At the LDA level, a tetragonal OZr2(0 0 1) slab (No. 136) (thickness t = 9.8 Å) shows a theoretical band gap of 0.00 eV. According to HISS, a two-dimensional crystal of monoclinic InSiTe3 (No. 12) (2-layer stack) has a theoretical band gap of 1.49 eV. At the MVS level, tetragonal O2PbSr (No. 123) shows a theoretical band gap of 0.24 eV. According to LDA, a cubic OsSbTa(1 1 0) slab (No. 216) (thickness t = 10.9 Å) has a theoretical band gap of 0.00 eV.